| Compound | Symmetry | Case | Functional | Shortest B–B distance [Å] |
|---|---|---|---|---|
| K₈BC₇ | C222 | close pair | HSE | 1.553 |